1. cubic yttrium sesquioxide (space group #206), Ca_Y-Zr_Y, charge -1, spin 1/2, on the Y site with 6 O at a mean 2.28 Å and the Y site with 6 O at a mean 2.28 Å, about C1 symmetry, nucleus: Y with 6 O at 2.24 to 2.39 Å, 3.8 Å from the atom with the most spin: DD-PBE0 on HSE06 geometries (remark: hardly checked against measurements for such a metal; the orbital term is left out, and may be large; the isotropic part lacks core polarization) isotropic part of the ⁸⁹Y hyperfine tensor -14.8 MHz, anisotropic ⁸⁹Y hyperfine parameter b (A∥ = a + 2b) -2.38 MHz